Computed values

quartz (silica) (space group P3₂21, trigonal), C substituting for O next to P substituting for Si, net spin moment: 1 μB for charge +2, 2 μB for charge +1, metastable defect configuration for charge +1 by HISS (remark: one charge is never the lowest (negative U); it has rearranged away from the named sites; a lower electronic state was found; the pair isn't bound at some charges; one vibration describes it poorly; such values missed their lab check) → Huang Rhys factor (charge +2, from the geometry of charge +1) 79, effective phonon energy (charge +2, along the +2/+1 configuration coordinate) 24 meV, Huang Rhys factor (charge +1, from the geometry of charge +2) 190, effective phonon energy (charge +1, along the +2/+1 configuration coordinate) 16 meV, emission width at 0 K (hole capture at charge +1) 0.52 eV